Simulation summary

O/Au(111) system at an applied strain of -2%
functional: HSE06 (our DFT code)
O adsorption energy at 1/4 ML: 0.80 eV
change in work function at 1/4 ML: 0.73 eV

O hopping along O-V(for Si⁴⁺)-CH2(for O) in amorphous SiO2, model A (around 55: Si-O-Si 132° and 126°)
functional: PET-MAD (a learned potential)
migration barrier: 0 eV

O/Pd(1 ML)/Ru/Ir(111)
functional: HSE06 (VASP, free layers: 2, k points: 12, layers: 4)
O adsorption energy at 1/4 ML: -0.44 eV
O adsorption energy from 1/4 to 1/2 ML: 0.02 eV
change in work function at 1/4 ML: 1.31 eV

substitutional tin impurity at the a-Ti₀.₃₃(Si,Ge)0.67-on-Si₀.₅Ge₀.₅ contact (sample 4, atomic plane 4, Si site 1, first shell of 1 Ge and 3 Si)
functional: r2SCAN
volume added by the dopant: 7.48 Å³
energy left once the dopant is taken out: 0.00022 eV
volume change left once the dopant is taken out, in size: 0.025 Å³

P substituting for Ge in the film of an amorphous Ti₀.₅₀(Si,Ge)0.50 contact on Si₀.₅Ge₀.₅ (site 3, 5 Ti and 2 Ge neighbors, sample 3)
functional: HSE06+SOC
segregation energy from the bulk: -1.85 eV
shift of the electron barrier: 0.169 eV

As for Ge in plane 5 (site 3, with 3 Ge and 1 Si as neighbours) at a contact of amorphous Ti0.50(Si,Ge)0.50 on Si0.5Ge0.5, sample 9
functional: r2SCAN (our DFT code, on VASP's structure)
segregation energy from the bulk: -0.2 eV
shift of the electron barrier: -0.750 eV

O adsorbed on monolayer Ni on Cu/Co(0001) under +2% strain
functional: RPA (VASP)
O adsorption energy at 1/4 ML: -2.95 eV

Ru (202̄1) grain boundary with co-segregated S (interstitial position 1) and O (interstitial position 3)
functional: LDA (CP2K, on a learned potential's structure, grid ry: 600, mesh ang: 28, transmission mesh ang: 130)
specific resistance: 0.875 fΩ m²

O/Ir(1 ML)/Os/Ir(111) system subjected to +4% strain
functional: RPA (VASP)
O adsorption energy at 1/4 ML: -1.54 eV
O adsorption energy from 1/4 to 1/2 ML: -1.19 eV

-2.5%-strained Ni(1 ML)/Pt(111) surface with adsorbed oxygen
functional: the mean of r2SCAN and BEEF-vdW
O adsorption energy at 1/4 ML: -2.78 eV
upright O vibration at 1/4 ML: 418 cm⁻¹
energy of swapping the top two layers under oxygen: 0.54 eV/atom

O_ads on Ir(111) covered with one monolayer of Rh and then dosed with 1000 L of O₂ at 280 K
functional: kinetic Monte Carlo on r2SCAN (VASP, hop ceiling: 10)
oxygen coverage: 0.50 ML

oxygen on Ni(111) at +1.5% strain
functional: BEEF-vdW (VASP, free layers: 3, k points: 12, layers: 6)
O adsorption energy at 1/4 ML: -2.24 eV
change in work function at 1/4 ML: 0.90 eV

O adsorbed on monolayer Re on Au(111)
functional: the mean of r2SCAN and BEEF-vdW
O adsorption energy at 1/4 ML: -3.91 eV
O adsorption energy from 1/4 to 1/2 ML: -3.93 eV
energy of swapping the top two layers under oxygen: 1.2 eV/atom

insertion reaction of GeH(NH₂) with the FH₂Si-Cl bond
functional: CCSD(T) (Psi4, basis: cc-pV(T+d)Z)
reaction energy: -51.07 kJ/mol

+2%-strained Pt(1 ML)/Ir(111) surface with adsorbed oxygen
functional: r2SCAN (VASP)
O adsorption energy at 1/4 ML: -0.94 eV
upright O vibration at 1/4 ML: 450 cm⁻¹

O/Ru(0001) system after a total O₂ exposure of 1.5 L at T = 200 K
functional: r2SCAN (VASP)
adsorption energy of the last O atoms: -3.03 eV
mean O adsorption energy: -2.88 eV

Σ27(552) grain boundary in W (structure 2) with F substituted at the loose site and H at the tight site
functional: r2SCAN (our DFT code, on a learned potential's structure, grain ang: 14, mesh ang: 32, relaxed ang: 10)
segregation energy per defect: -0.7 eV

P_Si in the film at the a-Ti₀.₅₀Si₀.₅₀/Si interface (sample 4, site 1, neighbors: 1 Ti, 3 Si)
functional: HSE06+SOC
segregation energy from the bulk: -0.97 eV
shift of the electron barrier: -0.07 eV

oxygen on a monolayer of Ru on Re(0001), after 1000 L of O2 at 250 K
functional: kinetic Monte Carlo on the mean of r2SCAN and BEEF-vdW
remark: a saddle wasn't confirmed
oxygen coverage: 0.73 ML

O-doped Mo Σ7(123) GB (tight substitutional site, 2× cell)
functional: LDA (Quantum ESPRESSO, on a learned potential's structure, mesh ang: 32)
segregation energy per defect: -2.12 eV
boundary energy: 1.15 J/m²

O/Co(0001) system at an applied strain of -3.5%
functional: r2SCAN (our DFT code, four layers)
O adsorption energy at 1/4 ML: -2.60 eV
change in work function at 1/4 ML: 0.77 eV

Σ3(112) grain boundary in W with H at interstitial site 1 and substitutional P at the loose site, in a 3-fold supercell
functional: r2SCAN (our DFT code, on a learned potential's structure, mesh ang: 24)
segregation energy per defect: -0.42 eV
boundary energy: 0.52 J/m²

substitutional arsenic impurity at the amorphous-Co₀.₅₀Si₀.₅₀-on-Si contact (sample 1, atomic plane 2, Si site 2, first shell of 1 Co and 4 Si)
functional: r2SCAN (our DFT code, on VASP's structure, cells: 2)
segregation energy from the bulk: -0.65 eV
shift of the electron barrier: -0.150 eV

oxygen on W(110), after 9.5 L of O2 at 300 K
functional: kinetic Monte Carlo on r2SCAN (VASP)
oxygen coverage: 0.24 ML

aluminum impurity occupying silicon site 1 in plane 3, surrounded by 4 Si, at an amorphous Ti₀.₅₀Si₀.₅₀ contact on silicon (sample 2)
functional: r2SCAN (our DFT code, on VASP's structure, k points: 4)
segregation energy from the bulk: -1.11 eV
shift of the electron barrier: 0.288 eV

-2%-strained Ru(1 ML)/Ag(111) surface with adsorbed oxygen
functional: the mean of r2SCAN and BEEF-vdW
O adsorption energy at 1/4 ML: -3.84 eV
energy of swapping the top two layers under oxygen: 1.3 eV/atom

HF + Si₂O₂ ring reaction (H-terminated ring, (HO)₂Si site)
functional: CCSD(T) at the basis limit
barrier: 0.491 eV
reaction energy: -1.669 eV

oxygen on Mo(110), after 10 L of O2 at 300 K
functional: the mean of r2SCAN and BEEF-vdW
adsorption energy of the last O atoms: -3.62 eV
mean O adsorption energy: -3.93 eV

antimony impurity occupying silicon site 1 in plane 4, surrounded by 4 Si, at an amorphous Pt₀.₅₀Si₀.₅₀ contact on silicon (sample 1)
functional: r2SCAN (our DFT code, on VASP's structure, k points: 4, spin orbit: False)
segregation energy from the bulk: -0.64 eV
shift of the electron barrier: -1.05 eV

Ga_Si in the film at the a-Ti₀.₅₀Si₀.₅₀/Si interface (sample 1, site 5, neighbors: 5 Ti, 3 Si)
functional: r2SCAN
volume added by the dopant: 1.35 Å³
energy left once the dopant is taken out: 0.00034 eV
volume change left once the dopant is taken out, in size: 0.075 Å³

a Σ11(113) grain boundary in Mo with C in hole 1 and its roomy atom taken out
functional: LDA (Quantum ESPRESSO, on a learned potential's structure)
segregation energy per defect: -1.27 eV

Sb migration along the Si⁰-Si²⁺-O path at the Si(110)/SiO₂ interface (model C, entry 46, Si-Si bond length 2.36 Å, Si-O-Si bond angle 141°)
functional: PET-MAD (a learned potential)
migration barrier: 0.33 eV